Simulation summary

When Na2Cr2O7 (C2/m, monoclinic) is calculated with B3LYP, the formation enthalpy is -1.88 eV per atom. In experiments on Na2Cr2O7 (P-1), the formation enthalpy is -1978.6 kJ/mol, or -1.8643 eV/atom (298 K).